First-principles data

[vdW-DF2] ordered Rb0.5Na0.5InSi (space group P4mm, no. 99): ΔH_f = 0.07 eV per atom
[r²SCAN] Ba2SbAsO7 (space group Imma, no. 74): ΔH_f = -2.11 eV per atom
[DD-r2SCANH] chalcopyrite AgGaS2 (space group I-42d), -4.5% biaxial strain in the (001) plane: calculated bandgap energy = 2.59 eV; vs experiment: unstrained AgGaS2 (I-42d): band gap 2.73 eV (direct)
[r²SCAN] NbTaBa2O7 (space group Cm, no. 8): average ε_∞ = 3.044, zero-frequency electronic refractive index (directional average) = 1.745
[r2SCAN+D4] ordered Rb0.5K0.5NaSe0.25S0.75 (space group I4mm, no. 107) (remark: doubtful: it includes the strain energy of another functional's geometry): enthalpy of mixing ΔH_mix from the P4mm end members RbKNa2Se2 and RbKNa2S2 = 4.270 meV per atom
[LDA] AuAgCs3I (space group I4/mmm, no. 139): calculated bandgap energy = 0.82 eV
[HSE06] Zn3Rh2La (space group P6/mmm, no. 191), +1% strain applied along the [1-100] axis: calculated bandgap energy = 0.00 eV
[r²SCAN] InGa3P3As (space group R3m), -1% biaxial strain in the (0001) plane: softest optical mode frequency at q = 0 (negative if unstable) = 45.40 cm^-1
[PBEsol] Al2CuTi (space group P4mm, no. 99): C13 = 106.6 GPa, C33 = 129.4 GPa, C44 = 101.2 GPa, Poisson's ratio (Voigt–Reuss–Hill average) = 0.320, aggregate compressional wave velocity V_P = 6.200 km s⁻¹, polycrystalline transverse sound velocity = 3.187 km s⁻¹
[HSE06] GaAl2NAs2 (space group Imm2) (remark: doubtful): calculated lowest direct bandgap = 0.572 eV
[HSE06] CuZnSrGe2 (space group I-4m2, no. 119): calculated bandgap energy = 0.00 eV
[GLLB-SC] ordered ZnGeP1.5Sb0.5 (space group C2, no. 5), uniaxial strain ∥ [010]: -3.6%, transverse dimensions constant: calculated bandgap energy = 1.20 eV
[r²SCAN] SrPd2GeP (space group I4mm): softest optical mode frequency at q = 0 (negative if unstable) = 62.88 cm^-1
[PBEsol] CdSr2AsSb (space group Cmc21, no. 36), biaxial ε_∥ = +1.5%, (010) plane: softest optical mode frequency at q = 0 (negative if unstable) = 48.99 cm^-1
[r2SCAN+D3(BJ)-ATM] Na3FrI4 (space group Cmmm, no. 65): ΔH_f = -1.66 eV per atom
[LDA] Y2SiMoO8 (space group I-4, no. 82), biaxial ε_∥ = +1.2%, (001) plane: calculated lowest direct bandgap = 2.468 eV
[PET-MAD-S 1.6 (machine-learned potential)] ordered Ga1.5Al1.5BAs4 (space group R3m, no. 160): isotropic shear modulus μ (Hill approximation) = 49.47 GPa, VRH Young's modulus = 122.2 GPa, C11 = 143.3 GPa, C12 = 43.67 GPa, C13 = 35.06 GPa, C33 = 177.9 GPa
[PBEsol] Ga2CoSe4 (space group I-42m, no. 121), biaxial ε_∥ = -1.5%, (001) plane: calculated bandgap energy = 0.22 eV
[r²SCAN] Ti3N (space group R-3c, no. 167): density of electronic states g(E) within roughly 0.2 eV on either side of the Fermi level = 0.723 states/eV per atom
[r²SCAN] RhPtSi (space group F-43m) (remark: without LO-TO splitting): highest Γ-point phonon frequency = 357 cm^-1
[r²SCAN] TaBiSnBaO6 (space group Cm, no. 8): avg. NN distance at the Sn site (5 neighbors) = 2.334 Å
[GAM] Al3AgNi2 (space group Cmmm, no. 65): ΔH_f = -0.35 eV per atom
[r²SCAN] Ag3B (space group P6322, no. 182): density of electronic states g(E) within roughly 0.2 eV on either side of the Fermi level = 0.138 states/eV per atom
[PBEsol] InPS (space group P21/m, no. 11): average volume per atom = 20.0 Å3/atom
[optB88-vdW] Ti3GeN2 (space group P63/mmc): density of electronic states g(E) within roughly 0.4 eV on either side of the Fermi level = 0.469 states/eV per atom
[TM] Ti3RuCN3 (space group Pmm2) (remark: doubtful: it includes the strain energy of another functional's geometry): ΔH_f = -1.14 eV per atom
[r²SCAN] B2 AlIr, -1.5% strain applied along the [001] axis: average volume per atom = 13.3 Å3/atom
[r²SCAN] SnVGe2 (space group Pmc21): softest optical mode frequency at q = 0 (negative if unstable) = -98.90 cm^-1
[PBEsol] NbMoPd (space group P4/nmm): softest optical mode frequency at q = 0 (negative if unstable) = 103.9 cm^-1
[optB88-vdW] Al3Ag2Ta (space group P4mm, no. 99): density of electronic states g(E) within roughly 0.2 eV on either side of the Fermi level = 0.458 states/eV per atom
[HSE06] Mg4Te3O (space group P-43m, no. 215): C44 = 20.93 GPa, Poisson's ratio (Voigt–Reuss–Hill average) = 0.341, aggregate compressional wave velocity V_P = 4.302 km s⁻¹, polycrystalline transverse sound velocity = 2.112 km s⁻¹, elastic Debye temperature θ_D = 237.7 K
[HSE06] CrNb2CN2 (space group Immm), +3% biaxial strain in the (010) plane: density of electronic states g(E) within roughly 0.4 eV on either side of the Fermi level = 0.309 states/eV per atom, largest single-site spin moment (m_max) = 2.602 Bohr magnetons, E_strain = 34.42 meV per atom, direction-averaged in-plane stress σ_ip (positive for tension) = 16.47 GPa